* rock-salt ScSe (Fm-3m): AM05 DOS within ~0.4 eV of EF 0.641 states/eV per atom
* Ta4Rh (I4/m), (110) surface, 15.1 Å film: DFT (r2SCAN) DOS within ~0.2 eV of EF 0.966 states/eV per atom
* tetragonal Tl4InBr5 (I4/m): PET-MAD-S 1.6 (machine-learned potential) (remark: without LO-TO splitting) maximum zone-center phonon frequency (no LO-TO splitting) 81 cm⁻¹
* tetragonal Ga2SiTe (I-42d): DFT (PBEsol) cell volume per atom 26 A^3/atom
* HfNiGe (Pnma), (010) surface, 7.7 Å film: r2SCAN+rVV10 E_surf 2.6 J/m²
* MoAl2Cu3 (C2): EAM (force field) (remark: doubtful: it relaxed to a cell whose proportions differ from the given one's by over 8%) Hill shear modulus 25.22 GPa, aggregate Young's modulus Y (VRH) 68.99 GPa, highest Γ-point phonon frequency of the simulation cell 282.0 cm⁻¹, mixing enthalpy with respect to R32 MoAl5 and R32 MoCu5 -132.1 meV atom⁻¹, isotropic Poisson ratio (VRH) 0.368, speed of sound (longitudinal, polycrystalline) 4.324 km s⁻¹
* Ca2AgIn5 (I4/mmm), neutral In-on-Ag antisite, 32-atom cell, from the pure elements: hybrid DFT (HSE06) (remark: doubtful: it includes the strain energy of another functional's geometry) formation enthalpy -0.4 eV
* Pd5NiGeSi2 (Amm2), (010) surface, 11.3 Å film: HSE03 DOS within ~0.2 eV of EF 0.209 states/eV per atom
* YNbSi (P4/nmm), (100) surface, 5.9 Å film: DFT (PBEsol) WF 3.7 eV
* rhombohedral Be3HgTe3S (R3m): MACE-MPA-0 (machine-learned potential) bulk modulus B0 60 GPa
* γ-trititanium pentoxide, boron on the oxygen site (site 1 of 3), 1 in 20: DFT (PBEsol) DOS within ~0.4 eV of EF 0.531 states/eV per atom
* monoclinic WMoSSe3 (P2_1/m), isolated sheet, 4 layers: DFT (LDA) IP 5.1 eV
* NbIrCuAl (F-43m): LAK calculated smallest direct gap 1.255 eV
* (010) orthorhombic Hf3Mo2Pd surface (Cmmm), 13.7 Å film: TM DOS within ~0.2 eV of EF 1.003 states/eV per atom
* trigonal In2PAs (P3m1), tellurium on the phosphorus site (site 3 of 4), 1 in 12: OFR2 calculated HOMO-LUMO gap 0.000 eV
* monoclinic Hg3CdSeSTe2 (Pm): hybrid DFT (HSE06) calculated energy gap 0.0 eV
* cerium dioxide, (111)-oriented slab, about 9 Å thick, with Se for the outermost O: HISS calculated smallest direct gap 1.567 eV
* Y2PdGa (P21/m): DFT (PBEsol) DOS within ~0.4 eV of EF 0.673 states/eV per atom
* Mg2ZnO3 (Cmc21), (100) surface, 4.9 Å film: hybrid DFT (HSE06) E_surf 1.5 J/m²
* tetragonal BeCdSn2As4 (I-42m): hybrid DFT (HSE06) calculated largest energy gap near the Fermi level 0.638 eV, calculated HOMO-LUMO gap 0.638 eV
* (101) tetragonal Hf4TaN4 surface (I4/m), 11.4 Å film: N12 DOS within ~0.2 eV of EF 0.512 states/eV per atom
* CaAg2GaS4 (I-42m), Te substituting for S, 1 in 16: DFT (r2SCAN) substitution energy 0.8 eV
* (110) cubic Pd2AuZn surface (Fm-3m), 6.6 Å film: DFT (PBEsol) WF 5.1 eV
* CuPt-ordered Ga2PAs (R3m): HSEsol calculated smallest direct gap 1.807 eV; vs measured: GaP0.5As0.5 (alloy, F-43m): smallest direct gap 2.04 eV (polycrystal, 1e+17 carriers per cm³, 300 K, electroreflectance)